First-principles data

Calculations on Zn2Pd3Nb(110) surface (space group No. 123) (8.0 Å thin film) with HSEsol yield a density of states within about 0.2 eV of the Fermi energy of 0.391 states/eV per atom.
Calculations on neutral V_Se (site 3 of 8) in Sn3Ta2S2Se8 (space group No. 156) (45-site supercell, all Δμ = 0 relative to the elemental phases) with rVV10 (remark: doubtful: a reported test of magnetic order or of stability may not show what is said of it) yield a ΔEf of 2.2 eV.
Calculations on neutral V_La (site 4 of 5) in In3La12Mg (space group No. 123) (32-atom host supercell) with r2SCAN yield an average outward movement of the atoms coordinating the defect site of -0.064 Å and a largest displacement magnitude among host-lattice atoms of 0.331 Å.
With r2SCAN+D3(BJ), we obtain for PdZrMoSe6 (space group Cm) an average interlayer spacing of 6.057 Å.
Calculations on neutral Ga_i in GaIn2N3 (space group No. 20) (24-atom host supercell) with WC yield a theoretical HOMO-LUMO energy gap ΔEHL of 0.000 eV.
Calculations on Bi substituting for Se in TlAuSe (space group C2/m) (1 in 12) with r2SCAN+SOC (remark: doubtful: it includes the strain energy of another functional's geometry) yield a substitutional energy of 1.4 eV.
With PBEsol, we obtain for ScIn2Te4 (space group Imma) a mean atomic volume of 32 Å^3/atom.
With WC, we obtain for W substituting for Ru (next to 2 Al, 2 Rh, 4 Ru and 6 Ti) in Ti2Ru3RhAl2 (space group Pmm2) (1 in 12) (remark: doubtful: it includes the strain energy of another functional's geometry) a substitutional energy of 2.3 eV.
Calculations on AlNb2Ta(110) surface (space group No. 123) (7.2 Å thin film) with PBEsol+DMFT yield a largest local d moment surviving at long times in the paramagnet of 0.199 μB, an instantaneous d-shell moment (maximum over sites) of 1.795 μB and a mass enhancement factor of 1.095.
With PET-MAD-S 1.6 (machine-learned potential), we obtain for In6P2As3Sb (space group P2/m) a mean atomic volume of 23 Å^3/atom.
Calculations on In5NP2Sb2(11-20) surface (space group No. 160) (6.3 Å thin film) with HSE06 (remark: doubtful: the cells may differ in a second way, such as a distortion that only some of them made, so their differences needn't come from the stated change) yield a theoretical band-gap energy of 1.1 eV.
With HSE06, we obtain for neutral Y_In (site 1 of 3) in In3Sc2YN6 (space group No. 25) (24-site supercell, all Δμ = 0 relative to the elemental phases) (remark: doubtful: it includes the strain energy of another functional's geometry) a ΔEf of -4.1 eV.